DFT results

DFT (r2SCAN) predicts that an In atom (bonded to 6 O; 2.66 Å from the defect) at an O vacancy (charge +2; the missing O was bonded to 3 In; nearest metals In at 2.7 Å, In at 2.7 Å, Ga at 2.8 Å, In at 2.9 Å and In at 3.2 Å) in amorphous In-Ga-O with In:Ga = 1:1 (remark: such values missed their lab check, which had only other elements; a learned potential made the glass) has a C_Q(¹¹⁵In) of -386 MHz and an electric-field-gradient (EFG) asymmetry η of 0.86.

rev-vdW-DF2 gives atomic Cl adsorbed on Rh(100) a ΔZPE_ads of 0.03 eV, a net Bader charge of the adsorbate of -0.39 e, a work function change upon adsorption at one adsorbate per 1.16 nm² of -0.06 eV and an upper end of the adsorbate's harmonic vibrational spectrum of 198 1/cm.